We ran r2SCAN on Sc2ZrRu3 (P4/mmm) and found that its Sc-site V_zz is 0.10 ×10²¹ V/m², its asymmetry parameter η of the Sc EFG tensor is 0.00, its Sc quadrupolar coupling magnitude is 0.511 MHz, its maximum scandium nuclear quadrupole resonance (NQR) frequency is 0.110 MHz, its Zr-site V_zz is -0.50 ×10²¹ V/m² and its asymmetry parameter η of the Zr EFG tensor is 0.00.
We ran r2SCAN on ScRuGa5 (P4/mmm) and found that its density of states at the Fermi level is 0.33 per eV per atom.
When La3PdN (P2/m) is calculated with r2SCAN+rVV10, the μ_0M is 0.022 T and the spin polarization ratio at the Fermi level is -10 %.
We ran r2SCAN on Mg3Pd6Pt (P2_1/m) and found that its Pd-4d N(E_F) per eV per Pd atom is 0.44 and its Pt-5d N(E_F) per eV per Pt atom is 0.92.
When CrMn2Co (Fm-3m) is calculated with r2SCAN+SOC, the spin magnetization μ₀M is 1.15 T.
When Hf6Ge2B (P-62m) is calculated with r2SCAN, the 2p-projected electron count per B site in the occupied bands is 2.6 and the barycentre of the filled part of the B 2p band referenced to the Fermi energy is -2.45 eV.
We ran r2SCAN on CsHS2O6F2 (C2/c) and found that its volume per atom is 15.9 Å^3/atom.
When La3AgIn2 (P4/mmm) is calculated with r2SCAN, the unscreened Drude plasma energy is 3.44 eV, the first (lowest) plasmon energy is 11.32 eV, the Q_LSP (−ε′/ε″) at 633 nm is 0.24, the solar-weighted absorptance of an optically thick sample is 40 %, the T_vis of a 10 nm film is 26 % and the spectral width of the hyperbolic regime is 0.00 eV.